Simulation summary

compound  symmetry  system  theory  result  measured
Sr2LaSi  P21/c  -  r2SCAN  density 3.58 g/cm³; energy above competing phases 21 meV/atom; cohesive energy 3.45 eV/atom; states at Fermi level 0.46 per eV per atom  -
Cu2Sn2O5  P1  -  r²SCAN+rVV10  density 7.06 g/cm³; energy above competing phases 63 meV/atom; cohesive energy 4.69 eV/atom; states at Fermi level 0.07 per eV per atom  -
Ca5Bi6NiO12Cl6  Amm2  no spin  r²SCAN+rVV10  density 5.91 g/cm³; cohesive energy 4.55 eV/atom  -
V2NiCu  Cmme  -  r2SCAN  density 7.77 g/cm³; energy above competing phases 42 meV/atom; cohesive energy 4.57 eV/atom; states at Fermi level 0.76 per eV per atom  -
Cr2CN  P63/mmc  -  r2SCAN  density 6.10 g/cm³; cohesive energy 5.11 eV/atom; states at Fermi level 0.593 per eV per atom  -
Li2FeO3  Cmc21  -  r²SCAN+U  density 3.05 g/cm³; energy above competing phases 121 meV/atom  -
Ga4Ge3  P-4m2  -  r2SCAN  density 5.83 g/cm³; energy above competing phases 82 meV/atom; cohesive energy 3.20 eV/atom; states at Fermi level 0.22 per eV per atom  -
NiMoN2  P63/mmc  -  r2SCAN  density 6.94 g/cm³; cohesive energy 5.13 eV/atom; states at Fermi level 0.536 per eV per atom  -
Ag2Se  C2/m  -  r2SCAN  density 6.33 g/cm³; energy above competing phases 19 meV/atom; cohesive energy 2.87 eV/atom  Ag2Se (P212121): density 8 g/cm³, cohesive energy 2.91 eV per atom (heats of formation)
TlVF3  P63mc  -  r2SCAN  density 6.16 g/cm³; energy above competing phases 104 meV/atom; cohesive energy 4.44 eV/atom  -
Sc3PdH4  P4/mmm  -  r2SCAN  density 4.55 g/cm³; energy above competing phases 5 meV/atom; cohesive energy 3.97 eV/atom; states at Fermi level 0.31 per eV per atom  -
Au2Al3Si5  C2/c  -  r2SCAN  density 5.28 g/cm³; energy above competing phases 42 meV/atom; cohesive energy 4.28 eV/atom; states at Fermi level 0.16 per eV per atom  -
Cu8Si25  P-3m1  no spin  r2SCAN  density 3.41 g/cm³; cohesive energy 4.45 eV/atom; states at Fermi level 0.132 per eV per atom  -
Ni5O8  R-3m  -  r²SCAN+U  density 5.25 g/cm³; energy above competing phases 59 meV/atom  -
YMgAsS  P3m1  -  r²SCAN+rVV10  density 3.77 g/cm³; energy above competing phases 109 meV/atom; cohesive energy 4.73 eV/atom  -
WOI2  C2/m  -  r²SCAN+rVV10  density 7.51 g/cm³; energy above competing phases 126 meV/atom; cohesive energy 4.34 eV/atom; states at Fermi level 0.44 per eV per atom  -